First-principles data

* Si2CGe (space group Pmn21), (100) surface, 8.4 Å film: MACE-MPA-0 (machine-learned potential) surface energy 1.04 J/m2
* W3Ge2Si4 (space group Fmm2), (100) surface, 4.6 Å film: DFT (PBEsol) density of states within about 0.2 eV of the Fermi level 0.643 states/eV per atom
* tetragonal Cu2OSe (space group P-4m2, tetragonal), neutral Se_{i}, 32-atom supercell, referenced to the pure elements: PBE+D3(BJ) (remark: doubtful: it includes the strain energy of another functional's geometry) defect formation energy 0.98 eV
* VB2, (11-20) film, about 8 Å thick: WC density of states within about 0.2 eV of the Fermi level 0.357 states/eV per atom
* trigonal NiPdCo (space group P3m1, trigonal): MACE-MPA-0 (machine-learned potential) elastic constant C44 82.42 GPa, Poisson's ratio (Hill average) 0.299, longitudinal speed of sound in a polycrystal 5.581 km/s, transverse speed of sound in a polycrystal 2.990 km/s, elastic Debye temperature 426.5 K
* monoclinic SnGeS4 (space group P2/m, monoclinic), 2D slab, 3-layer slab: PBE+D3(BJ) mean distance to the nearest neighbour 2.462 Å, height between the outermost atoms 14.52 Å, mean spacing of the layers 5.800 Å
* orthorhombic Ag2S(0 1 0) surface (space group Cmcm, orthorhombic), 3.7 Å thick: DFT (PBE) electron affinity 3.63 eV; vs observed: Ag2S (P21/c): electron affinity = 3.66 eV
* alpha-LiBO2(0 1 0) surface, 8.7 Å thick: PET-OMat-S (machine-learned potential) surface energy 0.58 J/m2
* trigonal Ge (space group P-3m1, trigonal), neutral H_{i}, 36-atom supercell, referenced to the pure elements: SevenNet-l3i5 (machine-learned potential) defect formation energy 0.82 eV
* orthorhombic Ir2Se3 (space group Pbcn, orthorhombic): rSCAN (remark: doubtful: it includes the strain energy of another functional's geometry) energy of formation -0.33 eV/atom
* cubic AgSbO3 (space group Fd-3m, cubic), P_{Sb}, 1 out of 8: DFT (r2SCAN) lattice constant a 10.14 Å, mean distance from the doped site to its 6 nearest neighbours 1.731 Å, change in volume per atom -4.176 %
* BaSrTiSnO6 (space group F-43m), La substituting for Sr, 1 in 4: DFT (PBEsol) (remark: doubtful: the moment doesn't fit the electron count, so bands are partly filled on this k-mesh) net spin moment of the cell 0.850 μB, largest spin moment on one atom 0.185 μB
* A-La2O3(0001) surface, 12.4 Å thick: PBE+D3(BJ) calculated smallest direct gap 4.144 eV; vs observed: La2O3 (C-form, Ia-3): optical gap = 5.6 eV (film, onset of strong absorption, UV absorption edge)
* Cd4HgS5 (space group Cm), neutral S vacancy (site 3 of 5), 30-atom cell: DFT (PBE) mean outward shift of the defect site's first shell of neighbours -0.174 Å, largest shift of a host atom 1.326 Å
* ZrTi3 (space group Imm2): DFT (PBE) density of states within about 0.4 eV of the Fermi level 1.320 states/eV per atom, Drude plasma energy (mean over directions) 3.498 eV, resistivity times mean free path, ρλ (mean over directions) 12.70 10⁻¹⁶ Ω m², energy of mixing from Zr and Ti in the P63/mmc structure 51.57 meV/atom
* tetragonal GeO2(1 0 0) surface, 11.1 Å thick: DFT (LDA) ionization energy 8.58 eV